First-principles data

1. Dy2O3 [Ia-3], Co on Dy's site, on the 8a site with 6 O neighbours at a mean 2.28 Å: r²SCAN (remark: this charge state isn't settled) QTAIM charge of the Co atom with the defect in the +3 charge state 1.80 e
2. rhombohedral Bi2Se3 [R-3m], interstitial Co: r²SCAN+rVV10 QTAIM charge of the Co atom with the defect in the +2 charge state 0.77 e, QTAIM charge of the Co atom with the defect in the +1 charge state 0.61 e